Calculated properties

CoPt3 (space group I4/mmm, #139), (100) facet, thickness t = 5.7 Å by WC (remark: doubtful) => spin polarization near E_F -47.26 %
Mg2InBi (space group Pmmn) by DFT (LDA) (remark: doubtful: it includes the strain energy of another functional's geometry) => E_form -0.11 eV/atom
melilite-type Ba2FeGe2O7 by r²SCAN+rVV10 => largest local spin magnetic moment μ_spin 3.439 μB
NaLiCO3 (space group P-62m, #189), N substitutional on O (5-fold site), 1-in-18 replacement by PBEsol+D3 (remark: doubtful: it includes the strain energy of another functional's geometry) => substitutional energy 4.11 eV